## InGaAlN3 (P3m1), neutral vacancy on the nitrogen sublattice (next to 3 Al and 1 Ga), 36-atom cell, from the pure elements
DFT-LDA results
remark: doubtful: it includes the strain energy of another functional's geometry
E_form: 5.1 eV